DFT results

Y3Ni6Zn5 (space group Immm) by DFT-r2SCAN -> magnetic moment 0.0 μ_B/atom
Ta4MoFe (space group P4/mmm) by DFT-r2SCAN -> magnetic moment 0.0 μ_B/atom
Na4As3 (space group Cmcm) by r²SCAN+rVV10 -> magnetic moment 0.0 μ_B/atom
SrNb2O4 (space group Pbcm) by DFT-r2SCAN -> magnetic moment 0.0 μ_B/atom